DFT results

compound  space group  system  functional  result
In3TiSc12  P4/mmm, no. 123  -  r²SCAN  a 4.496 Å; cell parameter along the c axis 18.25 Å
CoIrW6  Pm-3, no. 200  Va_Co× center, 32-atom supercell, elemental reference states  r2SCAN+rVV10  E_form 3.16 eV